r2SCAN+rVV10 predicts that Mo₃WSi₈ (No. 71) has a DOS within ~0.4 eV of EF of 0.090 states/eV per atom.

HSE06@PBE gives a sheet of SnSSe (C2/m) (2 layers) an ionization energy of 6.6 eV.

MACE-MPA-0+D3(BJ) (machine-learned potential) gives Zn₂ZrTiO₆ (No. 12) an atomic volume of 13 Å3/atom.

DFT-PBE gives TaSi₅Ge₆ (No. 115) a DOS within ~0.4 eV of EF of 0.323 states/eV per atom.

HSE06@PBE gives the Cd₂SSe(112̄0) surface (No. 156) (film 4.3 angstroms in thickness) a calculated min. direct gap of 3.062 eV.

SevenNet-0+D3(BJ) (machine-learned potential) gives a neutral Bi-on-Te antisite (6-fold site) in Bi4S3Te3 (P-1) (30-atom cell, from the pure elements) a defect formation energy of 0.8 eV.

PBE+D3(BJ) predicts that the Cu₂As(001) surface (No. 129) (film 5.9 angstroms in thickness) has a WF of 4.9 eV.

PET-OMat-S (machine-learned potential) predicts that the (001) face of osbornite (TiN) (film 10.5 angstroms in thickness) has a surface formation energy of 1.1 J/m2.

DFT (r2SCAN) gives the neutral N vacancy (V_{N}) (next to 4 Sc and 2 Y) in Sc₄YN₅ (No. 12) (supercell size: 50 atoms) an average outward displacement of the defect's nearest neighbors of 0.082 Å and a maximum host-atom displacement of 0.112 Å.

HSE06@PBE predicts that 2H-WTe2 (P63/mmc) (remark: doubtful: the step to a band edge, which was taken from another method's bands, may not hold here) has a calculated min. direct gap of 1.441 eV.

DFT-PBE predicts that the Ga₂Al₃As₃Sb₂(010) surface (No. 8) (film 6.3 angstroms in thickness) has an ionization energy of 5.0 eV.

PBE+D3(BJ) gives a sheet of HfSSe (No. 10) (2L) an E_vac − E_CBM of 5.2 eV.

RPBE predicts that the Li₂AuAlAs₂(112̄0) surface (No. 160) (film 6.4 angstroms in thickness) has an ionization energy of 4.0 eV.

DFT-PBE predicts that Cu substituting for Zn (site 2 of 2) in CdZn3O4 (Amm2) (16.7% Cu) has a calculated E_gap (HOMO-LUMO) of 0.000 eV.

DFT-PBE predicts that the ScGaN₂(112̄0) surface (No. 156) (film 5.1 angstroms in thickness) has an E_vac − E_CBM of 2.9 eV.

Measurements on SiO2 (amorphous) find a mean surface energy of 0.259 J/m² (296 K, surface enthalpy, dried precipitated silica gel, heat of solution calorimetry). PBE+D3(BJ) gives the (001) face of stishovite (SiO₂) (film 6.7 angstroms in thickness) (remark: doubtful: it includes the strain energy of another functional's geometry) a surface formation energy of 3.1 J/m2.

DFT-PBEsol predicts that Mo3Ni (Pm-3m) has an atomic volume of 14 Å3/atom.

DFT (r2SCAN) gives W₃Mo₂ (No. 12) a DOS within ~0.2 eV of EF of 0.470 states/eV per atom.

optB88-vdW predicts that As substituting for Se (site 1 of 2) in Cd3S2Se (P3m1) (1 in 6) has a calculated largest energy gap near the Fermi level of 0.502 eV and a calculated E_gap (HOMO-LUMO) of 0.000 eV.

vdW-DF predicts that the ZnWO₄(001) surface (No. 13) (film 7.5 angstroms in thickness) has an E_vac − E_CBM of 4.8 eV.

When GeTe (R3m) is measured, the electron affinity is 4.2 eV (2e+20 carriers per cm³, from Al-Al2O3-GeTe junction, tunnelling). DFT-PBEsol predicts that the (100) surface of cubic GeTe (Fm-3m) (17.9 Å film) (remark: doubtful: the cells may differ in a second way, such as a distortion that only some of them made, so their differences needn't come from the stated change) has an E_vac − E_CBM of 3.9 eV.

WC predicts that Mg₈Si₃Ge (No. 221) (remark: doubtful: the gap is so narrow that the bands may be inverted) has an effective mass of electrons of 0.21 m_e.

DFT (r2SCAN) predicts that the neutral W vacancy (V_{W}) in WRuO₄ (No. 113) (24-atom supercell, referenced to the pure elements) has a defect formation energy of 5.3 eV.

revPBE+D3(BJ) gives the Ca₃SSe₂(112̄0) surface (No. 187) (film 10.2 angstroms in thickness) an ionization energy of 4.5 eV.